Computed values

[r2SCAN] tetragonal Ga4Cu3Se8 (P-4, no. 81): mean energy of the filled selenium 4p states measured from the Fermi level = -3.08 eV